Simulation summary

r2SCAN-D4 predicts that MOF-74(Zn) with 3 out of 6 Zn atoms replaced by Sr and Cl on the aromatic rings has a binding of PH3 of 78.2 kJ/mol, a density of 1.45 g/cm³ and a largest sphere that passes of 9.1 Å.
r2SCAN-D4 predicts that Mg-MOF-74 with Mg at 1 of the six metal sites and N on the linker rings has a binding of PH3 of 61.2 kJ/mol, a density of 0.951 g/cm³, a largest sphere that fits of 11.4 Å and a largest sphere that passes of 11 Å.
r2SCAN-D4 gives MOF-74(Zn) with 1 out of 6 Zn atoms replaced by Ni and H on the aromatic rings a binding of PH3 of 88.9 kJ/mol, a binding of CO2 of 43.9 kJ/mol, a density of 1.25 g/cm³ and a largest sphere that passes of 11 Å.
PBE-D4 gives MOF-74(Cd) with 3 out of 6 Cd atoms replaced by Ni and H on the aromatic rings a binding of PH3 of 92.0 kJ/mol, a density of 1.33 g/cm³, a largest sphere that fits of 11.6 Å and a largest sphere that passes of 10 Å.
r2SCAN-D4 gives MOF-74(Mg) with 1 out of 6 Mg atoms replaced by Ni and N on the aromatic rings a binding of PH3 of 91.8 kJ/mol, a density of 1.00 g/cm³, a largest sphere that fits of 11.1 Å and a largest sphere that passes of 10 Å.
PBE-D4 predicts that MOF-74(Mg) with 1 out of 6 Mg atoms replaced by Cd and F on the aromatic rings has a binding of PH3 of 79.7 kJ/mol, a density of 1.12 g/cm³, a largest sphere that fits of 11.4 Å and a largest sphere that passes of 10 Å.
PBE-D4 gives Mg MOF-74 with Ni on 2 of six sites and Cl on its rings a binding of PH3 of 104 kJ/mol, a binding of CO2 of 50.1 kJ/mol, a density of 1.27 g/cm³ and a largest sphere that passes of 7.9 Å.
r2SCAN-D4 predicts that MOF-74(Zn) with 3 out of 6 Zn atoms replaced by Cd and N on the aromatic rings has a binding of PH3 of 72.3 kJ/mol, a density of 1.39 g/cm³, a largest sphere that fits of 11.6 Å and a largest sphere that passes of 10 Å.